Calculated properties

Within r²SCAN+rVV10, monoclinic La3GaSb (P21/m, No. 11) is found to have an elastic constant (C11) of 84.3 GPa, an elastic constant (C12) of 33.7 GPa, an elastic constant (C13) of 32.9 GPa, an elastic constant (C22) of 93.9 GPa, an elastic constant (C23) of 27.2 GPa and an elastic constant (C33) of 79.3 GPa.

Within r2SCAN meta-GGA, tetragonal ScNi2Zn4 (I4/mmm, No. 139) is found to have a quadrupole coupling size (Ni) of 14.7 MHz, a highest NQR line (Ni) of 7.33 MHz, a field gradient Vzz (Zn) of -4.07 ×10²¹ V/m², a field gradient's asymmetry (Zn) of 0.56, a quadrupole coupling size (Zn) of 12.0 MHz and a highest NQR line (Zn) of 3.42 MHz.

monoclinic Sr2ZnNbO6 (C2/m, No. 12) was studied in r2SCAN meta-GGA, where its magnetic moment equals 0.10 μB/atom.

Within r2SCAN meta-GGA, L12 TaCo3 (Pm-3m) is found to have a plasma frequency of 4.10 eV, a rms Fermi velocity of 3.39 ×10⁵ m/s, a resistivity times mean free path of 11.4 ×10⁻¹⁶ Ω m² and a spin polarisation of current of -38 %.

Within r2SCAN meta-GGA, monoclinic Mg8Pt2Sn (C2/m, No. 12) is found to have an absorption of a small sphere in water (400 to 700 nm) of 16 μm²/μm³ and an absorption of a small sphere in water (700 to 1350 nm) of 4.2 μm²/μm³.

orthorhombic CaTiN2 (Pmmn, No. 59) was studied in r2SCAN meta-GGA, where its hole mass (along b) equals 0.49 m_e, its hole mass (along a) equals 0.54 m_e and its hole mass (along c) equals 1.5 m_e.

trigonal Y2RuGa6 (P-3m1, No. 164) was studied in r2SCAN meta-GGA, where its colour CIELAB (L*) equals 79, its colour CIELAB (a*) equals 1, its colour CIELAB (b*) equals -1 and its colour CIELAB (C*) equals 1.

Within r²SCAN+U, orthorhombic ScNpO3 (Pnma, No. 62) is found to have a formation energy of -3.72 eV/atom.

Within r²SCAN+rVV10, triclinic C14H18N12NiO8 (P-1, No. 2) is found to have a site moments (Ni) of 1.66 μB.

Within r²SCAN+rVV10, monoclinic Cu2Al2Te3Se (C2, No. 5) is found to have a bulk over shear modulus of 2.22, a longitudinal sound speed of 4.36 km/s, a transverse sound speed of 2.32 km/s, a mean sound speed of 2.59 km/s, a Debye temperature of 262 K and a minimum lattice thermal conductivity of 0.58 W/(m K).

cubic NbCrMn4 (F-43m, No. 216) was studied in r2SCAN meta-GGA, where its interband ε2 (0.5 eV) equals 109, its interband ε2 (0.75 eV) equals 57, its interband ε2 (1 eV) equals 48, its interband ε2 (1.25 eV) equals 48, its interband ε2 (1.5 eV) equals 37 and its interband ε2 (2 eV) equals 26.

Within r2SCAN meta-GGA, SnSiP3 (Pnma) is found to have a formation energy of -0.08 eV/atom.

orthorhombic PaCo5P2 (Immm, No. 71) was studied in r2SCAN meta-GGA, where its interband ε2 (3 eV) equals 15 and its interband ε2 (5 eV) equals 7.7.

Within r2SCAN meta-GGA, Ca2Ag2Sn (P4/mbm) is found to have a field gradient Vzz (Sn) of 6.86 ×10²¹ V/m² and a field gradient's asymmetry (Sn) of 0.00.

Within r²SCAN+rVV10, Sn3AsTeSe (P21/m) is found to have a unscreened plasma energy of free electrons of 3.09 eV, a least unscreened plasma energy over polarisations of 2.20 eV, a lowest plasmon of 15.39 eV, a sunlight absorbed by an opaque piece of 44 %, a daylight through a 10 nm film of 11 % and a width of hyperbolic range of 0.00 eV.

Within r2SCAN meta-GGA, monoclinic Ba2Ca3Au4 (P21/c, No. 14) is found to have a volume of 29.5 Å³/atom.